Crystal, System, Theory, Remark, ⁷¹Ga QCC (C_Q) [MHz]
amorphous InGaZnO₄ with a low mass density of 5.53 g cm⁻³, "Ga atom (bonded to 4 O at 1.82 to 1.90 Å), defect-free quenched configuration #6", HSE06 on r²SCAN geometries, such values missed their lab check; a learned potential made the glass, 22.2